First-principles data

[r2SCAN ΔSCF on r2SCAN+rVV10 geometries] fluorinated w-ZnO(10-10), 11.9 F nm⁻², surface Zn atom (bonded to 3 O and 2 F; 1.4 Å below the adsorbate-free surface's top heavy atom) beside intact adsorbed iPrOH, coverage 0.75 per nm² (remark: its lab check passed, but had no case like this; the surface is metastable, as it has a lower form; its calibration, in a metal, may not carry over; a bond of the surface opens): binding energy E_b of the zinc 2p3/2 level with respect to the vacuum level of the surface without adsorbates (calibrated to one measured line) = 1028.07 eV
[r2SCAN ΔSCF on r2SCAN+rVV10 geometries] amorphous InGaZnO4 with a surface OH density of 6.9 nm⁻², surface Zn atom (bonded to 4 O; 2.6 Å below the adsorbate-free surface's top heavy atom) beside the adsorbed product of the step O-H* + O-AlCl2* → (O)2AlCl* + HCl (earlier: AlCl3 monomer binds at O-H and loses Cl as HCl), coverage 0.86 per nm² (remark: its lab check passed, but had no case like this; one small patch, and a learned potential made the glass; the surface is metastable, as it has a lower form; its calibration, in a metal, may not carry over; the product may have lower forms): binding energy E_b of the zinc 2p3/2 level with respect to the vacuum level of the surface without adsorbates (calibrated to one measured line) = 1025.83 eV
[PBEsol ΔSCF on r2SCAN+rVV10 geometries] OH-terminated m-HfO2(-111) (terminal OH: 2.3 nm⁻², bridging OH: 2.3 nm⁻²), Zn atom (in HOZn; bonded to O, and to 2 O of the surface) of the adsorbed product of the step O-ZnEt* + H2O → O-Zn(OH)* + C2H6 (earlier: ZnEt2 binds at O-H and loses Et as C2H6), coverage 0.76 per nm² (remark: its lab check passed, but had no case like this; its calibration, in a metal, may not carry over; the product may have lower forms): binding energy E_b of the zinc 2p3/2 level with respect to the vacuum level of the surface without adsorbates (calibrated to one measured line) = 1027.40 eV
[HSE06 ΔSCF] a-Al2O3/a-InGaZn4O7 stack, added Zn atom (bonded to 4 O at 1.92 to 2.00 Å; 5.2 Å into the amorphous Al2O3 from the interface) at Zn on Al's site (charge -1; 5.2 Å into the amorphous Al2O3 from the interface) in a stack (remark: atoms' shifts narrowly missed their lab check; one small model of the interface): core-level Zn 2p3/2 binding energy (on a scale that puts the mean O 1s line of the amorphous Al2O3 at 531 eV, calibrated to one measured line of each element) = 1021.45 eV
[RPBE ΔSCF on r2SCAN+rVV10 geometries] bare TiN(100) surface, Zn atom (bonded to Ti of the surface) of the adsorbed product of the step ZnEt* → Zn* + Et* (earlier: ZnEt2 dissociates at its bond to Et), coverage 0.86 per nm² (remark: its lab check passed, but had no case like this; its calibration, in a metal, may not carry over; the product may have lower forms): Zn 2p3/2 core-level binding energy relative to E_F (calibrated against one experimental peak) = 1022.37 eV
[PBEsol ΔSCF on r2SCAN+rVV10 geometries] bare Pd(111), Zn atom (in C2H5Zn; bonded to C, and to 3 Pd of the surface) of the adsorbed product of the step ZnEt2 → ZnEt* + Et*, coverage 0.95 per nm² (remark: its lab check passed, but had no case like this; its calibration, in a metal, may not carry over; the product may have lower forms): Zn 2p3/2 core-level binding energy relative to E_F (calibrated against one experimental peak) = 1020.72 eV
[r2SCAN ΔSCF on r2SCAN+rVV10 geometries] AlN(0001) with a 3:4 ratio of adsorbed F to top-layer Al, Zn atom (bonded to 2 C, and to F and 2 Al of the surface) of intact adsorbed ZnEt2, coverage 1.00 per nm² (remark: its lab check passed, but had no case like this; the slab has an unscreened polarization field; the slab's own field lowers the top's lines by roughly 0.55 eV against the substrate's; its calibration, in a metal, may not carry over; at best metastable, as a reacted form is lower; a bond of the surface opens): binding energy E_b of the zinc 2p3/2 level with respect to the vacuum level of the surface without adsorbates (calibrated to one measured line) = 1029.43 eV